crystal & case & theory & remark & net Bader charge of the ruthenium atom in the ground state [e] & Bader atomic charge q(Ru) in the core-hole final state, hole charge counted [e] \\
\hline
bare Ru(0001) & surface Ru atom (bonded to H and 9 Ru, and to C of the adsorbate; level with the adsorbate-free surface's top heavy atom; one of 2 alike) beside reacted HfCp2Cl2 (split into C10H10ClHf (on Ru) and Cl (on Ru)), coverage 0.99 per nm² & r2SCAN on r2SCAN+rVV10 geometries & other products may be lower & 0.00 & -0.27 \\